DFT results

PET-MAD-S 1.6 (machine-learned potential) gives a neutral missing Ca atom (4-fold site) in TaCa5N4F2 (Amm2, orthorhombic) (relative to the pure elements, supercell of 36 atoms) an E_form of 0.28 eV.